Compound	Space group	Case	Method	Energy relative to the unstrained cell [meV/atom]	Mean in-plane stress, positive in tension [GPa]
Na2InCrO4	C2/m	+1.5% biaxial strain in the (001) plane	MACE-MPA-0 (machine-learned potential)	3.388	2.936